We ran r2SCAN+rVV10 on monoclinic C6H6Br2O3 (C2/c) and found that its occupation n_2p per C atom is 2.6, its occupied C 2p band center relative to the valence band maximum is -5.57 eV, its occupation n_1s per H atom is 0.5, its occupied H 1s band center relative to the valence band maximum is -7.79 eV, its occupation n_2p per O atom is 4.8 and its occupied O 2p band center relative to the valence band maximum is -5.77 eV.

When trigonal LaScRh2Ga2 (P-3m1) is calculated with r2SCAN, the occupation n_5d per La atom is 2.1, the band center ε_5d − E_F of occupied La states is -1.86 eV, the occupation n_4f per La atom is 0.1, the band center ε_4f − E_F of occupied La states is -1.47 eV, the occupation n_3d per Sc atom is 1.8 and the band center ε_3d − E_F of occupied Sc states is -2.61 eV.

We ran r2SCAN on Pt9AgIn2 (P4/mmm) and found that its occupation n_5d per Pt atom is 9.0, its band center ε_5d − E_F of occupied Pt states is -3.12 eV, its occupation n_4d per Ag atom is 9.8, its band center ε_4d − E_F of occupied Ag states is -4.45 eV, its occupation n_5s per In atom is 1.1 and its band center ε_5s − E_F of occupied In states is -6.80 eV.

When orthorhombic LaEu2PdPt2Pb3 (Amm2) is calculated with r2SCAN, the occupation n_5d per La atom is 2.1, the band center ε_5d − E_F of occupied La states is -2.62 eV, the occupation n_4f per La atom is 0.2, the band center ε_4f − E_F of occupied La states is -1.99 eV, the occupation n_5d per Eu atom is 1.7 and the band center ε_5d − E_F of occupied Eu states is -2.96 eV.

When orthorhombic Y5SiBi2 (Pnma) is calculated with r2SCAN+rVV10, the occupation n_4d per Y atom is 2.1, the band center ε_4d − E_F of occupied Y states is -1.79 eV, the occupation n_3p per Si atom is 3.2, the band center ε_3p − E_F of occupied Si states is -2.13 eV, the occupation n_6s per Bi atom is 1.6 and the band center ε_6s − E_F of occupied Bi states is -11.40 eV.

We ran r2SCAN on Sc10Ga3Ge3 (P-62m) and found that its occupation n_3d per Sc atom is 1.8, its band center ε_3d − E_F of occupied Sc states is -1.38 eV, its occupation n_4s per Ga atom is 1.3, its band center ε_4s − E_F of occupied Ga states is -6.15 eV, its occupation n_4p per Ga atom is 2.8 and its band center ε_4p − E_F of occupied Ga states is -1.57 eV.

We ran r2SCAN on triclinic Ni5Rh2Pd2 (P-1) and found that its occupation n_3d per Ni atom is 8.7, its band center ε_3d − E_F of occupied Ni states is -2.15 eV, its occupation n_4d per Rh atom is 8.3, its band center ε_4d − E_F of occupied Rh states is -3.02 eV, its occupation n_4d per Pd atom is 9.3 and its band center ε_4d − E_F of occupied Pd states is -3.43 eV.

We ran r2SCAN+rVV10 on monoclinic CsYFeS3 (P21/m) and found that its occupation n_5p per Cs atom is 6.0, its occupied Cs 5p band center relative to the valence band maximum is -8.98 eV, its occupation n_4d per Y atom is 1.8, its occupation n_3d per Fe atom is 6.5, its occupied Fe 3d band center relative to the valence band maximum is -3.39 eV and its occupation n_3p per S atom is 4.9.

We ran r2SCAN+rVV10 on orthorhombic CsK2AgS2 (Pnnm) and found that its occupation n_5p per Cs atom is 6.0, its occupied Cs 5p band center relative to the valence band maximum is -8.33 eV, its occupation n_3p per K atom is 6.0, its occupied K 3p band center relative to the valence band maximum is -13.47 eV, its occupation n_4d per Ag atom is 9.8 and its occupied Ag 4d band center relative to the valence band maximum is -3.34 eV.

We ran r2SCAN+rVV10 on monoclinic InGaBi (P21/m) and found that its occupation n_5s per In atom is 1.3, its band center ε_5s − E_F of occupied In states is -4.86 eV, its occupation n_5p per In atom is 1.7, its occupation n_4s per Ga atom is 1.3, its band center ε_4s − E_F of occupied Ga states is -5.67 eV and its occupation n_4p per Ga atom is 1.9.

We ran r2SCAN on Y3Si5 (Fdd2) and found that its occupation n_4d per Y atom is 2.3, its band center ε_4d − E_F of occupied Y states is -2.64 eV, its occupation n_3p per Si atom is 2.9 and its band center ε_3p − E_F of occupied Si states is -3.53 eV.

We ran r2SCAN on antiperovskite Nd3AlC and found that its occupation n_5d per Nd atom is 2.0, its band center ε_5d − E_F of occupied Nd states is -1.53 eV, its occupation n_3p per Al atom is 2.5, its band center ε_3p − E_F of occupied Al states is -0.85 eV, its occupation n_2p per C atom is 3.1 and its band center ε_2p − E_F of occupied C states is -1.73 eV.

When Sc2GeS (R-3m) is calculated with r2SCAN, the occupation n_3d per Sc atom is 1.8, the band center ε_3d − E_F of occupied Sc states is -2.51 eV, the occupation n_4s per Ge atom is 1.4, the band center ε_4s − E_F of occupied Ge states is -8.26 eV, the occupation n_4p per Ge atom is 3.3 and the band center ε_4p − E_F of occupied Ge states is -1.78 eV.

We ran r2SCAN on cubic Zr4Zn2N (Fd-3m) and found that its occupation n_4d per Zr atom is 3.2, its band center ε_4d − E_F of occupied Zr states is -1.86 eV, its occupation n_3d per Zn atom is 9.9, its band center ε_3d − E_F of occupied Zn states is -7.41 eV, its occupation n_2p per N atom is 4.1 and its band center ε_2p − E_F of occupied N states is -4.46 eV.

We ran r2SCAN on tetragonal SrY2Ag3 (P4/mmm) and found that its occupation n_4d per Y atom is 2.2, its band center ε_4d − E_F of occupied Y states is -1.84 eV, its occupation n_4d per Ag atom is 9.8 and its band center ε_4d − E_F of occupied Ag states is -5.13 eV.

When monoclinic RbCdInI4 (P21/m) is calculated with r2SCAN+rVV10, the occupation n_5p per In atom is 0.9, the occupation n_5p per I atom is 5.5 and the occupied I 5p band center relative to the valence band maximum is -1.52 eV.

We ran r2SCAN+rVV10 on orthorhombic KNa2P (Pmmn) and found that its occupation n_3p per K atom is 6.0, its occupied K 3p band center relative to the valence band maximum is -14.50 eV, its occupation n_3p per P atom is 4.7 and its occupied P 3p band center relative to the valence band maximum is -0.64 eV.

When orthorhombic LaPtAl (Pbcm) is calculated with r2SCAN, the occupation n_3p per Al atom is 2.1 and the band center ε_3p − E_F of occupied Al states is -3.23 eV.

We ran r2SCAN on tetragonal PuPdPt2 (P4/mmm) and found that its occupation n_5d per Pt atom is 8.9 and its band center ε_5d − E_F of occupied Pt states is -3.33 eV.

When orthorhombic CsLuNiO3 (Cmcm) is calculated with r2SCAN+U, the occupation n_5p per Cs atom is 5.9, the occupied Cs 5p band center relative to the valence band maximum is -8.06 eV, the occupation n_5d per Lu atom is 1.3, the occupied Lu 5d band center relative to the valence band maximum is -3.07 eV, the occupation n_4f per Lu atom is 14 and the occupied Lu 4f band center relative to the valence band maximum is -2.19 eV.

When Ti6Si2S (P-62m) is calculated with r2SCAN, the occupation n_3d per Ti atom is 3.0, the band center ε_3d − E_F of occupied Ti states is -1.81 eV, the occupation n_3p per Si atom is 3.2, the band center ε_3p − E_F of occupied Si states is -3.25 eV, the occupation n_3p per S atom is 4.5 and the band center ε_3p − E_F of occupied S states is -6.66 eV.

When orthorhombic CsPaUO6 (Imma) is calculated with r2SCAN, the occupation n_6d per U atom is 1.7, the occupied U 6d band center relative to the valence band maximum is -2.99 eV, the occupation n_5f per U atom is 2.4, the occupied U 5f band center relative to the valence band maximum is -1.73 eV, the occupation n_2p per O atom is 4.6 and the occupied O 2p band center relative to the valence band maximum is -1.82 eV.

When tetragonal MgHf2Pd9 (P4/mmm) is calculated with r2SCAN, the occupation n_5d per Hf atom is 2.7, the band center ε_5d − E_F of occupied Hf states is -3.15 eV, the occupation n_4d per Pd atom is 9.3 and the band center ε_4d − E_F of occupied Pd states is -2.86 eV.

When MgInAlS4 (I-4) is calculated with r2SCAN, the occupation n_5s per In atom is 0.9, the occupied In 5s band center relative to the valence band maximum is -5.78 eV, the occupation n_5p per In atom is 1.5, the occupation n_3p per Al atom is 1.6, the occupation n_3p per S atom is 4.9 and the occupied S 3p band center relative to the valence band maximum is -1.72 eV.

When monoclinic Ba2BiV3O11 (P21/c) is calculated with r2SCAN, the occupation n_5p per Ba atom is 5.9, the occupied Ba 5p band center relative to the valence band maximum is -10.11 eV, the occupation n_6s per Bi atom is 1.8, the occupied Bi 6s band center relative to the valence band maximum is -7.41 eV, the occupation n_6p per Bi atom is 1.2 and the occupied Bi 6p band center relative to the valence band maximum is -3.62 eV.

When monoclinic Sc2Nb3Si4 (P21/c) is calculated with r2SCAN, the occupation n_3d per Sc atom is 1.9, the band center ε_3d − E_F of occupied Sc states is -1.83 eV, the occupation n_4d per Nb atom is 4.4, the band center ε_4d − E_F of occupied Nb states is -2.31 eV, the occupation n_3p per Si atom is 2.9 and the band center ε_3p − E_F of occupied Si states is -3.17 eV.

When orthorhombic TiCoSi (Pnma) is calculated with r2SCAN, the occupation n_3d per Ti atom is 2.9, the band center ε_3d − E_F of occupied Ti states is -2.05 eV, the occupation n_3d per Co atom is 8.0, the band center ε_3d − E_F of occupied Co states is -2.15 eV, the occupation n_3p per Si atom is 3.2 and the band center ε_3p − E_F of occupied Si states is -3.65 eV.

When monoclinic Rb2NaAl6F21 (C2) is calculated with r2SCAN, the occupation n_4p per Rb atom is 6.0, the occupied Rb 4p band center relative to the valence band maximum is -6.42 eV, the occupation n_3p per Al atom is 0.5, the occupied Al 3p band center relative to the valence band maximum is -3.68 eV, the occupation n_2p per F atom is 5.7 and the occupied F 2p band center relative to the valence band maximum is -1.95 eV.

We ran r2SCAN on orthorhombic BaLaMg4Pt2 (Amm2) and found that its occupation n_5d per Pt atom is 9.4 and its band center ε_5d − E_F of occupied Pt states is -3.25 eV.

We ran r2SCAN on triclinic KOs2O6 (P-1) and found that its occupation n_3p per K atom is 6.0, its band center ε_3p − E_F of occupied K states is -12.86 eV, its occupation n_5d per Os atom is 5.3, its band center ε_5d − E_F of occupied Os states is -5.19 eV, its occupation n_2p per O atom is 4.8 and its band center ε_2p − E_F of occupied O states is -4.62 eV.

When trigonal AgCrSe2 (P-3m1) is calculated with r2SCAN, the occupation n_4d per Ag atom is 9.9, the occupied Ag 4d band center relative to the valence band maximum is -3.82 eV, the occupation n_3d per Cr atom is 4.7, the occupied Cr 3d band center relative to the valence band maximum is -2.38 eV, the occupation n_4p per Se atom is 4.7 and the occupied Se 4p band center relative to the valence band maximum is -3.29 eV.

When monoclinic Ti2RhIrAs2 (Pm) is calculated with r2SCAN, the occupation n_3d per Ti atom is 2.8, the occupied Ti 3d band center relative to the valence band maximum is -1.93 eV, the occupation n_4d per Rh atom is 8.3, the occupied Rh 4d band center relative to the valence band maximum is -3.08 eV, the occupation n_5d per Ir atom is 8.0 and the occupied Ir 5d band center relative to the valence band maximum is -3.24 eV.